{"formula": "bare (111)-oriented platinum surface", "case": "Co atom (in C11H10Co2O5; bonded to 4 C, and to Pt of the surface) of the adsorbed product of the step CCTBA → CO* + C11H10Co2O5* (CCTBA dissociates at its Co-C bond), coverage 0.94 × 10¹⁴ cm⁻²", "xc": "PBEsol ΔSCF on r²SCAN+rVV10 geometries", "remark": "not checked against measurements; the program warned about the relaxation's electronic state; the product may have lower forms; less sure for a transition metal in a compound", "core-level Co 2p3/2 binding-energy shift (relative to Co bonded to 5 C and Co in gaseous CCTBA, after adding the adsorbate-free surface's work function) [eV]": -1.86}